Calculated properties

DFT (PBEsol) run on nickel monosilicide [Pnma], random distribution of B on the Si sublattice, 12.0 per 100 lattice sites, or 24% of the Si sites (remark: a cell changed shape, which a film might not allow) finished: RMS atomic displacement from lattice sites = 0.16 Å, largest principal strain against the perfect crystal at equal volume (in any cell, uncertain by up to 2 points) = 5.9 %